Formula  Space group  System  Functional  Remark  Result
4H-SiC  P6$_3$mc, No. 186  magnesium replacing silicon complexed with a fluorine interstitial defect ($\mathrm{Mg_{Si}}$–$\mathrm{F_{i}}$), 4H polytype, charge -1, on the Si site with 4 C at 1.88 to 1.89 Å, atom: Mg with 1 F at 1.77 Å, 4 C at 2.02 to 2.32 Å and 3 Si at 2.57 to 2.59 Å, part of the defect  r²SCAN ΔSCF  such values missed their lab check, which had only other elements; the frozen core may make Mg's shifts 10 to 20% too large  core-level Mg 2p binding-energy shift (relative to Mg on Si's site at charge -2) 0.92 eV; initial-state part of the Mg 2p shift (relative to Mg on Si's site at charge -2) 0.86 eV; final-state (screening) part of the Mg 2p shift (relative to Mg on Si's site at charge -2) 0.06 eV
periclase (MgO)  -  boron replacing magnesium complexed with a missing magnesium atom ($\mathrm{B_{Mg}}$–$\mathrm{V_{Mg}}$), charge -1, atom: Mg with 6 O at 2.02 to 2.53 Å, 3.9 Å from the defect  r²SCAN ΔSCF  such values missed their lab check, which had only other elements; the frozen core may make Mg's shifts 10 to 20% too large  core-level Mg 2p binding-energy shift (relative to the perfect crystal) 0.20 eV; initial-state part of the Mg 2p shift (relative to the perfect crystal) 0.20 eV; final-state (screening) part of the Mg 2p shift (relative to the perfect crystal) 0.00 eV